{"compound": "bare monoclinic HfO2(-111)", "system": "reaction Hf(Me2amd)* + H(Me2amd)(g) → Hf(Me2amd)2* + H* (on O) (Me2amd = N,N'-dimethylacetamidinate) at a top Hf atom (originally bonded to 6 O), 1.31 nm² cell", "method": "r²SCAN+rVV10", "remark": "not checked against measurements; a state may be metastable", "ligand uptake energy (negative = exothermic) [eV]": -0.97}